DFT results

| compound | space group | system | functional | remark | result |
|---|---|---|---|---|---|
| titanium monoselenide | P6₃/mmc | constrained to the TiPo lattice | DFT (LDA) | - | lowest optical phonon at the zone centre (negative if imaginary) -70.36 cm⁻¹ |
| uranium molybdenum carbide (UMo₄C₄) | I4/m | - | DFT-PBEsol | - | lowest optical phonon at the zone centre (negative if imaginary) 116.0 cm⁻¹ |
| zinc titanium bromide (ZnTiBr₆) | Fm3̄m | - | DFT-PBEsol | - | lowest optical phonon at the zone centre (negative if imaginary) -53.51 cm⁻¹ |
| C₁₆H₂₄F₄CuN₂ | C2 | - | rVV10 | - | lowest optical phonon at the zone centre (negative if imaginary) 46.46 cm⁻¹ |
| V₂Au₃ intermetallic | I4/mmm | - | PET-MAD-S 1.6 (machine-learned potential) | - | lowest optical phonon at the zone centre (negative if imaginary) 55.01 cm⁻¹ |
| Cu2 Hg1 S1 Se3 Si1 | Cm | - | DFT (r2SCAN) | - | lowest optical phonon at the zone centre (negative if imaginary) 33.39 cm⁻¹ |
| W₂Co₃PtNi₂ intermetallic | Pmm2 | - | DFT-PBEsol | - | lowest optical phonon at the zone centre (negative if imaginary) 99.86 cm⁻¹ |
| Au4 Hf2 S1 Se5 | Pm | - | PET-OMat-S (machine-learned potential) | - | lowest optical phonon at the zone centre (negative if imaginary) 11.00 cm⁻¹ |
| NbAu6Zn | P4/mmm | - | SevenNet-l3i5 (machine-learned potential) | - | lowest optical phonon at the zone centre (negative if imaginary) -31.90 cm⁻¹ |
| Pd2 S1 Se1 | P4̄m2 | - | SevenNet-0 (machine-learned potential) | - | lowest optical phonon at the zone centre (negative if imaginary) 75.53 cm⁻¹ |
| copper aluminum gallium selenide (Cu₃Al₂GaSe₆) | C2 | - | rVV10 | - | lowest optical phonon at the zone centre (negative if imaginary) 23.36 cm⁻¹ |
| strontium calcium sulfide (Sr₄CaS₅) | I4/mmm | - | DFT-PBEsol | - | lowest optical phonon at the zone centre (negative if imaginary) 53.75 cm⁻¹; mean electronic relative permittivity 4.934; long-wavelength refractive index (mean over directions) 2.221; birefringence (extraordinary less ordinary index) 0.001 |
| V₁₀Ru intermetallic | C2/m | - | DFT-PBEsol | - | lowest optical phonon at the zone centre (negative if imaginary) 175.7 cm⁻¹ |
| iron aluminum germanide (Fe₆AlGe₂) | P6̄2m | - | DFT (r2SCAN) | doubtful | lowest optical phonon at the zone centre (negative if imaginary) -95.00 cm⁻¹ |
| RhCu₆ intermetallic | Fmmm | - | MACE-MPA-0 (machine-learned potential) | - | lowest optical phonon at the zone centre (negative if imaginary) -68.41 cm⁻¹ |
| Cd2ZnS2Te | P3m1 | - | DFT (LDA) | - | lowest optical phonon at the zone centre (negative if imaginary) 26.98 cm⁻¹ |
| sodium tantalum fluoride (NaTaF₃) | Imma | - | DFT-PBEsol | - | lowest optical phonon at the zone centre (negative if imaginary) -236.9 cm⁻¹ |
| Sc₂LiCu₂ intermetallic | I4/mmm | - | hybrid DFT (HSE06) | - | lowest optical phonon at the zone centre (negative if imaginary) 106.8 cm⁻¹ |
| Co2Sn3Pb | Fmm2 | - | PET-OMat-S (machine-learned potential) | - | lowest optical phonon at the zone centre (negative if imaginary) 86.38 cm⁻¹ |
| Cd1 Hg1 Se1 Te1 | R3m | - | DFT-PBEsol | - | lowest optical phonon at the zone centre (negative if imaginary) 23.63 cm⁻¹ |
| ZrTa₃Sn₂ intermetallic | Fmm2 | - | PET-OMAD-S (machine-learned potential) | - | lowest optical phonon at the zone centre (negative if imaginary) 42.39 cm⁻¹ |
| PtFePdNi intermetallic | P2/m | - | SevenNet-0 (machine-learned potential) | - | lowest optical phonon at the zone centre (negative if imaginary) 29.04 cm⁻¹ |
| C₁₈H₁₀F₂N₂O₄ | P2₁/c | at 2 GPa | rVV10 | - | lowest optical phonon at the zone centre (negative if imaginary) 28.38 cm⁻¹ |
| CdZrN2 | I41/amd | - | WC | - | lowest optical phonon at the zone centre (negative if imaginary) -29.38 cm⁻¹ |